Computed values

MgCdSSe (Pmc21); HSE06; mean atomic volume 26 Å^3/atom
Ag₂AuIn (Imm2, orthorhombic); MACE-MPA-0 (machine-learned potential); mean atomic volume 19 Å^3/atom